Simulation summary

formula, symmetry, method, formation energy [eV/atom]
tetragonal RuRh2Al3, #123, DFT (LDA), -0.99